{"compound": "Ca5Si3 on Si(001), with segregated N", "method": "r2SCAN with HSE06 band edges", "remark": "this method failed its lab check", "n-type Schottky barrier [eV]": 0.76, "p-type Schottky barrier [eV]": 0.36}